* adlayer of WCp on W(110), 1.78 nm² cell: RPBE//rev-vdW-DF2 (remark: not checked against measurements; lies above a mixture of thinner and denser layers in rev-vdW-DF2) mean formation energy per adsorbate (1.1 per nm², against W(s), CH4(g) and H2(g)) 5.92 eV
* Al(CH3)* on Ru(10-15), 1.35 nm² cell: RPBE//rev-vdW-DF2 (remark: not checked against measurements; at best metastable in rev-vdW-DF2) mean formation energy per adsorbate (7.4 per nm², against Al(s), CH4(g) and H2(g)) -0.74 eV, mean formation energy per adsorbate (10.3 per nm², against Al(s), CH4(g) and H2(g)) -0.38 eV
* an adlayer of CH on Hf/N-terminated HfN(100), 1.03 nm² cell: r2SCAN+rVV10//rev-vdW-DF2 (remark: not checked against measurements; lies above a mixture of thinner and denser layers in rev-vdW-DF2; the program warned about an electronic state) mean formation energy per adsorbate (3.9 per nm², against CH4(g) and H2(g)) 1.98 eV
* adlayer of TiCp on Si-terminated TiSi(210) (axes b < c < a), 1.95 nm² cell: rev-vdW-DF2 (remark: not checked against measurements) mean formation energy per adsorbate (0.5 per nm², against Ti(s), CH4(g) and H2(g)) 4.21 eV, mean formation energy per adsorbate (1.0 per nm², against Ti(s), CH4(g) and H2(g)) 4.14 eV, mean formation energy per adsorbate (1.5 per nm², against Ti(s), CH4(g) and H2(g)) 4.16 eV, mean formation energy per adsorbate (2.1 per nm², against Ti(s), CH4(g) and H2(g)) 4.16 eV, mean formation energy per adsorbate (2.6 per nm², against Ti(s), CH4(g) and H2(g)) 4.16 eV, mean formation energy per adsorbate (3.1 per nm², against Ti(s), CH4(g) and H2(g)) 4.16 eV
* SiCl* on Cu(111), 0.9 nm² cell: RPBE//rev-vdW-DF2 (remark: lies above a mixture of thinner and denser layers in rev-vdW-DF2) mean formation energy per adsorbate (2.2 per nm², against SiH4(g), HCl(g) and H2(g)) -0.66 eV
* CH3C* on Co(0001), 0.85 nm² cell: RPBE//rev-vdW-DF2 (remark: not checked against measurements) mean formation energy per adsorbate (9.4 per nm², against CH4(g) and H2(g)) 2.50 eV, mean formation energy per adsorbate (10.6 per nm², against CH4(g) and H2(g)) 2.78 eV
* Al-terminated Al3Ta(110) with an adlayer of OH, 1.4 nm² cell: rev-vdW-DF2 (remark: not checked against measurements) mean formation energy per adsorbate (0.7 per nm², against H2O(g) and H2(g)) -1.46 eV, mean formation energy per adsorbate (2.2 per nm², against H2O(g) and H2(g)) -1.49 eV, mean formation energy per adsorbate (4.3 per nm², against H2O(g) and H2(g)) -1.46 eV
* NH2 adlayer on the N-terminated ε-TaN(10-11) surface, 1.12 nm² cell: rev-vdW-DF2 (remark: not checked against measurements; the surface itself rearranges) mean formation energy per adsorbate (11.6 per nm², against NH3(g) and H2(g)) -0.80 eV
* NH2 adlayer on the Si-terminated PtSi(011) surface (axes b < a < c), 1.58 nm² cell: optB88-vdW//rev-vdW-DF2 (remark: not checked against measurements; the surface itself rearranges; lies above a mixture of thinner and denser layers in rev-vdW-DF2) mean formation energy per adsorbate (7.0 per nm², against NH3(g) and H2(g)) -0.87 eV, mean formation energy per adsorbate (7.6 per nm², against NH3(g) and H2(g)) -0.84 eV
* adlayer of IrCp on Ir(111), 1.61 nm² cell: optB88-vdW//rev-vdW-DF2 (remark: not checked against measurements) mean formation energy per adsorbate (0.6 per nm², against Ir(s), CH4(g) and H2(g)) 4.82 eV, mean formation energy per adsorbate (1.2 per nm², against Ir(s), CH4(g) and H2(g)) 4.91 eV, mean formation energy per adsorbate (1.9 per nm², against Ir(s), CH4(g) and H2(g)) 4.98 eV, mean formation energy per adsorbate (2.5 per nm², against Ir(s), CH4(g) and H2(g)) 5.03 eV, mean formation energy per adsorbate (3.1 per nm², against Ir(s), CH4(g) and H2(g)) 5.08 eV, mean formation energy per adsorbate (3.7 per nm², against Ir(s), CH4(g) and H2(g)) 5.22 eV
* an adlayer of atomic O on Al-terminated γ-TiAl(110), 1.37 nm² cell: RPBE//rev-vdW-DF2 (remark: not checked against measurements) mean formation energy per adsorbate (0.7 per nm², against O2(g)) -3.85 eV
* Al-terminated RuAl(100) with an adlayer of CH3C, 1.07 nm² cell: RPBE//rev-vdW-DF2 (remark: not checked against measurements) mean formation energy per adsorbate (0.9 per nm², against CH4(g) and H2(g)) 3.32 eV, mean formation energy per adsorbate (2.8 per nm², against CH4(g) and H2(g)) 3.38 eV, mean formation energy per adsorbate (3.7 per nm², against CH4(g) and H2(g)) 3.41 eV, mean formation energy per adsorbate (4.7 per nm², against CH4(g) and H2(g)) 3.41 eV, mean formation energy per adsorbate (5.6 per nm², against CH4(g) and H2(g)) 3.40 eV, mean formation energy per adsorbate (6.5 per nm², against CH4(g) and H2(g)) 3.45 eV
* BH* on Ni(111), 0.85 nm² cell: rev-vdW-DF2 (remark: not checked against measurements) mean formation energy per adsorbate (18.9 per nm², against BH3(g) and H2(g)) -1.38 eV, mean formation energy per adsorbate (21.2 per nm², against BH3(g) and H2(g)) -1.27 eV
* surface-bound SiH on the Si-terminated (112) plane of tetragonal-phase MoSi2, 1.24 nm² cell: rev-vdW-DF2 (remark: not checked against measurements; the surface itself rearranges; at best metastable in rev-vdW-DF2) mean formation energy per adsorbate (12.1 per nm², against SiH4(g) and H2(g)) -0.15 eV, mean formation energy per adsorbate (12.9 per nm², against SiH4(g) and H2(g)) -0.12 eV
* C2H5C5H4 overlayer on Ni–Si-terminated NiSi(111), 1.54 nm² cell: rev-vdW-DF2 (remark: not checked against measurements) mean formation energy per adsorbate (0.6 per nm², against CH4(g) and H2(g)) 5.13 eV, mean formation energy per adsorbate (1.3 per nm², against CH4(g) and H2(g)) 5.16 eV, mean formation energy per adsorbate (1.9 per nm², against CH4(g) and H2(g)) 5.22 eV, mean formation energy per adsorbate (2.6 per nm², against CH4(g) and H2(g)) 5.25 eV, mean formation energy per adsorbate (3.2 per nm², against CH4(g) and H2(g)) 5.82 eV
* an adlayer of atomic F on Si-terminated C49-TiSi2(021) (axes a < c < b), 1.36 nm² cell: rev-vdW-DF2 (remark: not checked against measurements; the surface itself rearranges; may be far too high, as forms that rebuild the surface were set aside) mean formation energy per adsorbate (13.3 per nm², against F2(g)) -3.96 eV, mean formation energy per adsorbate (18.4 per nm², against F2(g)) -3.91 eV
* an adlayer of CH on Al/Ir-terminated IrAl(110), 1.02 nm² cell: r2SCAN+rVV10//rev-vdW-DF2 (remark: not checked against measurements) mean formation energy per adsorbate (1.0 per nm², against CH4(g) and H2(g)) 1.51 eV, mean formation energy per adsorbate (3.9 per nm², against CH4(g) and H2(g)) 1.73 eV, mean formation energy per adsorbate (5.9 per nm², against CH4(g) and H2(g)) 1.80 eV, mean formation energy per adsorbate (11.7 per nm², against CH4(g) and H2(g)) 2.20 eV
* adlayer of atomic Ru on Ru/Si-terminated CsCl-type RuSi(110), 0.97 nm² cell: r2SCAN+rVV10//rev-vdW-DF2 (remark: not checked against measurements; lies above a mixture of thinner and denser layers in rev-vdW-DF2) mean formation energy per adsorbate (6.2 per nm², against Ru(s)) 1.39 eV
* TaSi2(10-12)-Si surface carrying an atomic O adlayer, 1.53 nm² cell: r2SCAN+rVV10//rev-vdW-DF2 (remark: not checked against measurements; the surface itself rearranges; lies above a mixture of thinner and denser layers in rev-vdW-DF2) mean formation energy per adsorbate (5.9 per nm², against O2(g)) -3.87 eV, mean formation energy per adsorbate (7.9 per nm², against O2(g)) -3.84 eV, mean formation energy per adsorbate (9.8 per nm², against O2(g)) -3.89 eV, mean formation energy per adsorbate (11.8 per nm², against O2(g)) -3.89 eV, mean formation energy per adsorbate (18.3 per nm², against O2(g)) -3.86 eV
* Si-terminated NbSi2(10-12) with an adlayer of NH2, 1.53 nm² cell: rev-vdW-DF2 (remark: not checked against measurements; the surface itself rearranges; at best metastable in rev-vdW-DF2; may be far too high, as forms that rebuild the surface were set aside) mean formation energy per adsorbate (14.3 per nm², against NH3(g) and H2(g)) -0.33 eV
* Al(CH3)* on Mo(321), 1.11 nm² cell: RPBE//rev-vdW-DF2 (remark: not checked against measurements; a forced packing, past saturation) mean formation energy per adsorbate (13.5 per nm², against Al(s), CH4(g) and H2(g)) 0.59 eV
* adlayer of atomic Si on Si-terminated HfSi(210) (axes b < c < a), 1.07 nm² cell: RPBE//rev-vdW-DF2 (remark: not checked against measurements; lies above a mixture of thinner and denser layers in rev-vdW-DF2) mean formation energy per adsorbate (3.7 per nm², against SiH4(g) and H2(g)) 0.05 eV, mean formation energy per adsorbate (5.6 per nm², against SiH4(g) and H2(g)) 0.07 eV, mean formation energy per adsorbate (7.5 per nm², against SiH4(g) and H2(g)) 0.07 eV, mean formation energy per adsorbate (9.4 per nm², against SiH4(g) and H2(g)) 0.02 eV, mean formation energy per adsorbate (11.2 per nm², against SiH4(g) and H2(g)) 0.02 eV, mean formation energy per adsorbate (13.1 per nm², against SiH4(g) and H2(g)) 0.01 eV
* adlayer of Me-amd on Al-terminated θ-CuAl2(001), 1.83 nm² cell, Me-amd: N,N'-dimethylacetamidinate: optB88-vdW//rev-vdW-DF2 (remark: not checked against measurements) mean formation energy per adsorbate (0.5 per nm², against CH4(g), NH3(g) and H2(g)) 2.18 eV, mean formation energy per adsorbate (1.1 per nm², against CH4(g), NH3(g) and H2(g)) 2.17 eV, mean formation energy per adsorbate (1.6 per nm², against CH4(g), NH3(g) and H2(g)) 2.20 eV, mean formation energy per adsorbate (2.2 per nm², against CH4(g), NH3(g) and H2(g)) 2.27 eV, mean formation energy per adsorbate (2.7 per nm², against CH4(g), NH3(g) and H2(g)) 2.33 eV, mean formation energy per adsorbate (3.3 per nm², against CH4(g), NH3(g) and H2(g)) 2.56 eV
* NH2/ScSi(010) adlayer (Sc/Si-terminated substrate, cell axes c < a < b), 1.16 nm² cell: rev-vdW-DF2 (remark: not checked against measurements; the surface itself rearranges; may be far too high, as forms that rebuild the surface were set aside) mean formation energy per adsorbate (12.0 per nm², against NH3(g) and H2(g)) -0.69 eV, mean formation energy per adsorbate (12.9 per nm², against NH3(g) and H2(g)) -0.62 eV, mean formation energy per adsorbate (13.8 per nm², against NH3(g) and H2(g)) -0.53 eV
* OH* on Rh(211), 1.07 nm² cell: optB88-vdW//rev-vdW-DF2 (remark: at best metastable in rev-vdW-DF2) mean formation energy per adsorbate (9.4 per nm², against H2O(g) and H2(g)) -0.27 eV
* NiSi2(111)-Si surface carrying an atomic C adlayer, 1.15 nm² cell: rev-vdW-DF2 (remark: not checked against measurements) mean formation energy per adsorbate (0.9 per nm², against CH4(g) and H2(g)) 3.18 eV
* an adlayer of CN on Si-terminated Mo5Si3(110), 1.01 nm² cell: RPBE//rev-vdW-DF2 (remark: not checked against measurements) mean formation energy per adsorbate (1.0 per nm², against CH4(g), NH3(g) and H2(g)) 2.40 eV, mean formation energy per adsorbate (3.0 per nm², against CH4(g), NH3(g) and H2(g)) 2.49 eV, mean formation energy per adsorbate (5.0 per nm², against CH4(g), NH3(g) and H2(g)) 2.76 eV, mean formation energy per adsorbate (6.0 per nm², against CH4(g), NH3(g) and H2(g)) 2.87 eV, mean formation energy per adsorbate (7.0 per nm², against CH4(g), NH3(g) and H2(g)) 2.96 eV
* δ-Ni2Si(100) slab (cell axes b < a < c) with Ni termination and a CH2CHCH2 adsorbate layer, 1.05 nm² cell: RPBE//rev-vdW-DF2 (remark: not checked against measurements; a forced packing, past saturation) mean formation energy per adsorbate (7.6 per nm², against CH4(g) and H2(g)) 4.54 eV
* O/t-WSi2(112) adlayer system with atomic O on the Si termination, 1.24 nm² cell: rev-vdW-DF2 (remark: not checked against measurements) mean formation energy per adsorbate (0.8 per nm², against O2(g)) -3.38 eV
* NH adlayer on the Si-terminated IrSi(011) surface (axes b < a < c), 1.57 nm² cell: RPBE//rev-vdW-DF2 (remark: not checked against measurements; the surface itself rearranges) mean formation energy per adsorbate (10.2 per nm², against NH3(g) and H2(g)) 0.74 eV
* NH2* on Pt(111), 1.29 nm² cell: RPBE//rev-vdW-DF2 (remark: the surface itself rearranges) mean formation energy per adsorbate (7.8 per nm², against NH3(g) and H2(g)) 0.78 eV
* an adlayer of Cp on Si-terminated Mo3Si(110), 1.35 nm² cell: rev-vdW-DF2 (remark: not checked against measurements) mean formation energy per adsorbate (0.7 per nm², against CH4(g) and H2(g)) 5.17 eV, mean formation energy per adsorbate (1.5 per nm², against CH4(g) and H2(g)) 5.18 eV, mean formation energy per adsorbate (2.2 per nm², against CH4(g) and H2(g)) 5.21 eV, mean formation energy per adsorbate (3.0 per nm², against CH4(g) and H2(g)) 5.23 eV, mean formation energy per adsorbate (3.7 per nm², against CH4(g) and H2(g)) 5.50 eV, mean formation energy per adsorbate (4.4 per nm², against CH4(g) and H2(g)) 5.69 eV